DFT results

PBEsol run on α-cristobalite SiO₂(101) surface with 4.9 single silanol groups per nm², band of the Si-O stretch of OH bonded to Hf and Si (one mode per cell) at the reacting site before the step O-HfCl3* + H → O-HfCl2* + HCl (earlier: HfCl4 binds at O-H and loses Cl as HCl), 1.6 nm² cell (remark: not checked against measurements; less sure, as it couples to atoms that were held; rough, from few k-points) finished: per-cell infrared absorption intensity summed over x and y in the surface plane = 500 km/mol